Calculated properties

Within DFT (r2SCAN), potassium yttrium germanide (KY4Ge5) in Cmcm is found to have a theoretical density of 5.19 g cm⁻³, an energy relative to competing phases of 30 meV/atom, a cohesive energy (E_coh) of 4.48 eV/atom and an electronic density of states at the Fermi level N(EF) of 0.44 per eV per atom.
Measurements on AlSb (F-43m) find a cohesive energy of 3.6 eV per atom (enthalpy of atomisation). Measurements on AlSb (sphalerite, F-43m) find a density of 4.218 g/cm³. Within r2SCAN+rVV10, AlSb (aluminium antimonide) in P42/mnm is found to have a theoretical density of 4.03 g cm⁻³, an energy relative to competing phases of 84 meV/atom and a cohesive energy (E_coh) of 3.42 eV/atom.
Within DFT (LDA), Ti2BC in Cmcm is found to have a theoretical density of 4.89 g cm⁻³, an energy relative to competing phases of 46 meV/atom and an electronic density of states at the Fermi level N(EF) of 0.38 per eV per atom.
Within DFT (r2SCAN), intermetallic YRh3Be in Pm-3m is found to have a theoretical density of 8.95 g cm⁻³, an energy relative to competing phases of 132 meV/atom, a cohesive energy (E_coh) of 5.43 eV/atom and an electronic density of states at the Fermi level N(EF) of 0.73 per eV per atom.
sodium tantalum niobium carbide (NaTa7Nb2C9) in P2/m was studied in DFT (r2SCAN), where its theoretical density equals 11.68 g cm⁻³, its energy relative to competing phases equals 99 meV/atom, its cohesive energy (E_coh) equals 7.82 eV/atom and its electronic density of states at the Fermi level N(EF) equals 0.27 per eV per atom.
Within DFT (r2SCAN), NiBi (nickel bismuthide) in Cmcm is found to have a theoretical density of 11.90 g cm⁻³, an energy relative to competing phases of 139 meV/atom, a cohesive energy (E_coh) of 3.33 eV/atom and an electronic density of states at the Fermi level N(EF) of 0.62 per eV per atom.
Zn2TeS in R3m was studied in DFT (r2SCAN), where its theoretical density equals 5.03 g cm⁻³, its energy relative to competing phases equals 84 meV/atom and its cohesive energy (E_coh) equals 2.72 eV/atom.
Within DFT (r2SCAN), rubidium lanthanum oxide (RbLaO2) in R-3m is found to have a theoretical density of 5.38 g cm⁻³, an energy relative to competing phases of -102 meV/atom and a cohesive energy (E_coh) of 5.42 eV/atom.
Within r2SCAN+D4, titanium niobium telluride (TiNbTe4) in Cmcm is found to have a theoretical density of 6.52 g cm⁻³, an energy relative to competing phases of 38 meV/atom and an electronic density of states at the Fermi level N(EF) of 0.40 per eV per atom.
B8 F1 N1 Sc6 in P3m1 was studied in DFT (r2SCAN), where its theoretical density equals 3.74 g cm⁻³, its cohesive energy (E_coh) equals 6.23 eV/atom and its electronic density of states at the Fermi level N(EF) equals 0.26 per eV per atom.
Within DFT (r2SCAN), C6 Li1 N2 Na1 Ta7 in P3m1 is found to have a theoretical density of 11.35 g cm⁻³, an energy relative to competing phases of 30 meV/atom, a cohesive energy (E_coh) of 7.41 eV/atom and an electronic density of states at the Fermi level N(EF) of 0.25 per eV per atom.
Within rev-vdW-DF2, O3 Sb1 Tl1 in R-3 is found to have a theoretical density of 6.87 g cm⁻³ and an energy relative to competing phases of -87 meV/atom.
Within DFT (r2SCAN), strontium copper palladium fluoride (Sr7CuPd8F48) in P1 is found to have a theoretical density of 4.38 g cm⁻³, an energy relative to competing phases of 31 meV/atom and a cohesive energy (E_coh) of 3.83 eV/atom.
Within DFT (r2SCAN), intermetallic Pd5AuPb2 in P4/mmm is found to have a theoretical density of 13.71 g cm⁻³, an energy relative to competing phases of 28 meV/atom, a cohesive energy (E_coh) of 3.94 eV/atom and an electronic density of states at the Fermi level N(EF) of 0.45 per eV per atom.
Within DFT (r2SCAN), F19 H20 Mg5 O21 Sc1 Zn14 in P1 is found to have a theoretical density of 4.17 g cm⁻³, an energy relative to competing phases of 21 meV/atom and a cohesive energy (E_coh) of 4.01 eV/atom.
Hf5 Na1 Si7 Te7 Ti2 in Cc was studied in DFT (r2SCAN), where its theoretical density equals 6.50 g cm⁻³, its energy relative to competing phases equals 42 meV/atom, its cohesive energy (E_coh) equals 4.90 eV/atom and its electronic density of states at the Fermi level N(EF) equals 0.28 per eV per atom.
Ca2 Hf1 O13 Si3 Y2 in P21/m was studied in DFT (r2SCAN), where its theoretical density equals 4.85 g cm⁻³, its energy relative to competing phases equals 12 meV/atom and its cohesive energy (E_coh) equals 6.81 eV/atom.
Ge2 N4 Si1 in R-3 was studied in DFT (r2SCAN), where its theoretical density equals 4.67 g cm⁻³, its energy relative to competing phases equals -1 meV/atom and its cohesive energy (E_coh) equals 5.05 eV/atom.
Hf12N13 in R-3 was studied in DFT (PBEsol), where its theoretical density equals 13.16 g cm⁻³, its energy relative to competing phases equals 1 meV/atom and its electronic density of states at the Fermi level N(EF) equals 0.24 per eV per atom.
Within DFT (PBEsol), intermetallic ZrNbNi6 in Pmm2 is found to have a theoretical density of 9.06 g cm⁻³, an energy relative to competing phases of 27 meV/atom and an electronic density of states at the Fermi level N(EF) of 0.60 per eV per atom.
Within DFT (r2SCAN), LiCu4Cd6Ga5S16 in P2 is found to have a theoretical density of 4.39 g cm⁻³, an energy relative to competing phases of 59 meV/atom and a cohesive energy (E_coh) of 3.40 eV/atom.
Al1 C2 N1 Si2 in Cmc21 was studied in r2SCAN+rVV10, where its theoretical density equals 3.24 g cm⁻³, its energy relative to competing phases equals 85 meV/atom and its cohesive energy (E_coh) equals 6.29 eV/atom.
Cl32 Cs15 I16 Na1 Pd8 in Imm2 was studied in HSEsol, where its theoretical density equals 4.28 g cm⁻³ and its energy relative to competing phases equals 12 meV/atom.
Within r2SCAN+rVV10, NaInSn3Se2S6 in P-3m1 is found to have a theoretical density of 4.41 g cm⁻³, an energy relative to competing phases of 19 meV/atom and a cohesive energy (E_coh) of 3.60 eV/atom.
Y11W12SiO48 in P1 was studied in hybrid DFT (HSE06), where its theoretical density equals 7.08 g cm⁻³ and its energy relative to competing phases equals 172 meV/atom.
Experimentally, MgV2O4 (Fd-3m) has a density of 4.31 g/cm³ (magnesiocoulsonite, spinel, natural mineral). magnesiocoulsonite (MgV2O4) was studied in DFT (r2SCAN), where its theoretical density equals 4.27 g cm⁻³, its energy relative to competing phases equals -20 meV/atom and its cohesive energy (E_coh) equals 5.97 eV/atom.
Experimentally, LaSi (Pnma) has a density of 5.386 g/cm³ (orthorhombic, X-ray density). Within r2SCAN+rVV10, FeB-type lanthanum monosilicide is found to have a theoretical density of 5.41 g cm⁻³, an energy relative to competing phases of 5 meV/atom, a cohesive energy (E_coh) of 5.34 eV/atom and an electronic density of states at the Fermi level N(EF) of 0.69 per eV per atom.
La1 O3 in P-4m2 was studied in DFT (r2SCAN), where its theoretical density equals 5.43 g cm⁻³ and its cohesive energy (E_coh) equals 5.36 eV/atom.
Within r2SCAN+rVV10, As1 Fr1 S3 in Immm is found to have a theoretical density of 4.12 g cm⁻³ and an energy relative to competing phases of 27 meV/atom.
C2 Hf2 N1 Ta1 in P63/mmc was studied in DFT (r2SCAN), where its theoretical density equals 13.61 g cm⁻³, its energy relative to competing phases equals -39 meV/atom, its cohesive energy (E_coh) equals 8.10 eV/atom and its electronic density of states at the Fermi level N(EF) equals 0.01 per eV per atom.
Within DFT (r2SCAN), intermetallic Sc5Rh2 in C2/c is found to have a theoretical density of 4.84 g cm⁻³, an energy relative to competing phases of 19 meV/atom, a cohesive energy (E_coh) of 5.05 eV/atom and an electronic density of states at the Fermi level N(EF) of 1.02 per eV per atom.
Within DFT (r2SCAN), cesium lanthanum copper arsenide (CsLaCu4As4) in P4/mmm is found to have a theoretical density of 6.45 g cm⁻³, an energy relative to competing phases of 40 meV/atom, a cohesive energy (E_coh) of 3.69 eV/atom and an electronic density of states at the Fermi level N(EF) of 0.45 per eV per atom.